First-principles data

- dissociation of adsorbed CH3CH2C into adsorbed CH3CHC and an adsorbed H atom on Si-terminated PtSi(011) (axes b < a < c): rev-vdW-DF2 (remark: this method missed its lab check; the surface itself rearranges) activation energy from the adsorbed reactant 0.78 eV
- the reaction BHOH* → BH* + OH* on Mo(321): optB88-vdW//rev-vdW-DF2 (remark: the same calculation in rev-vdW-DF2 missed its lab check) activation energy from the adsorbed reactant 0.41 eV
- decomposition of adsorbed Hf(NH)Br2 to adsorbed HfBr2 and adsorbed NH on Hf/N-terminated HfN(100): optB88-vdW//rev-vdW-DF2 (remark: the same calculation in rev-vdW-DF2 missed its lab check; the program warned about an electronic state) activation energy from the adsorbed reactant 2.02 eV
- the reaction CH3Cl* → CH3* + Cl* on W(110): optB88-vdW//rev-vdW-DF2 (remark: the same calculation in rev-vdW-DF2 missed its lab check; a structure isn't fully relaxed) activation energy from the adsorbed reactant 0.34 eV, ETS − E(gas-phase reactant) -0.33 eV